Computed values

We ran r2SCAN on Zr4CO [P2/m, #10] and found that its Zr-4d N(E_F) per eV per Zr atom is 0.88, its C-2p N(E_F) per eV per C atom is 0.16 and its O-2p N(E_F) per eV per O atom is 0.088.
When La4IrPTe2 [P2/m, #10] is calculated with r²SCAN+rVV10, the optical absorption per unit volume of a small spherical particle in water between 400 and 700 nm is 8.1 μm²/μm³ and the optical absorption per unit volume of a small spherical particle in water between 700 and 1350 nm is 5.5 μm²/μm³.
We ran r2SCAN on Ca3GaSn12 [P4/mmm] and found that its ε″ (interband, 0.5 eV) is 210, its ε″ (interband, 0.75 eV) is 189, its ε″ (interband, 1 eV) is 108, its ε″ (interband, 1.25 eV) is 57, its ε″ (interband, 1.5 eV) is 38 and its ε″ (interband, 2 eV) is 20.
When SnTe2 [I-42d, #122] is calculated with r²SCAN+rVV10 shifted to the HSE06 gap, the ordinary index n_o at 589 nm (E ⊥ c) is 4.50 and the index of refraction along c at a wavelength of 589 nm is 3.12.
When ScCo2Ga3 [P6/mmm, #191] is calculated with r2SCAN, the electric field gradient V_zz at Sc is 4.82 ×10²¹ V/m², the η_Q(Sc) is 0.00, the magnitude of e²qQ/h at the Sc site is 25.7 MHz, the highest ν_NQR(Sc) is 5.50 MHz, the electric field gradient V_zz at Co is 4.46 ×10²¹ V/m² and the η_Q(Co) is 0.00.
We ran r²SCAN+U+rVV10 shifted to the HSE06 gap on FeF3 [R-3, #148] and found that its absorption threshold for vertical transitions at α = 1 μm⁻¹ is 5.18 eV, its theoretical onset energy in excess of the band gap E_g is 0.01 eV, its absorption threshold for vertical transitions at α = 10 μm⁻¹ is 5.26 eV, its α_direct at λ = 589 nm is 0.00 per μm and its ideal solar cell efficiency for a 0.5 μm thick absorber with direct absorption only is 0.0 %.
When BaAgPuTe3 [Cmcm, #63] is calculated with r²SCAN+rVV10, the number of 4d electrons per silver atom in filled states is 9.9, the VBM-referenced center of mass of the occupied Ag 4d partial DOS is -4.74 eV, the number of 5p electrons per barium atom in filled states is 6.0, the VBM-referenced center of mass of the occupied Ba 5p partial DOS is -13.94 eV, the number of 6d electrons per plutonium atom in filled states is 2.2 and the number of 5f electrons per plutonium atom in filled states is 5.4.
We ran r2SCAN on Eu2PdZn [Pmc21, #26] and found that its ρλ along the worst axis is 30.5 ×10⁻¹⁶ Ω m² and its current spin polarisation P is -28 %.
We ran r2SCAN on AgAu7Sn2Sb2 [I4/mmm, #139] and found that its formation enthalpy is -0.02 eV/atom.
When BaMnPuO6 [P-31c, #163] is calculated with r²SCAN+U, the mean Ba Bader volume is 26.0 Å^3, the mean Mn Bader volume is 6.8 Å^3, the mean Pu Bader volume is 14.2 Å^3 and the mean O Bader volume is 15.5 Å^3.
We ran r2SCAN on Ca2MgRh2Sn3 [Cm, #8] and found that its elastic modulus c46 is 2.1 GPa.
We ran r2SCAN on Ba3Mg7In2 [P2/m, #10] and found that its formation enthalpy is -0.17 eV/atom.
When PdCuAl3 [Cmc21, #36] is calculated with r2SCAN, the magnitude of e²qQ/h at the Cu site is 3.89 MHz and the highest ν_NQR(Cu) is 1.96 MHz.
We ran r2SCAN on NiPd5Al6 [Immm] and found that its reflectance at a wavelength of 450 nm is 34 %, its reflectance at a wavelength of 550 nm is 30 %, its reflectance at a wavelength of 633 nm is 69 % and its reflectance at a wavelength of 650 nm is 74 %.
We ran r2SCAN on Fr2KCrH6 [Fm-3m, #225] and found that its AFM ordering temperature (T_N) is 0.74 K, its MFA critical temperature T_c is 1.3 K, its Curie–Weiss temperature is -4.3 K and its energy width of the spin-wave spectrum is 0.48 meV.
When KGdBeF6 [P21/m] is calculated with r2SCAN, the number of 2p electrons per fluorine atom in filled states is 5.6 and the VBM-referenced center of mass of the occupied F 2p partial DOS is -1.59 eV.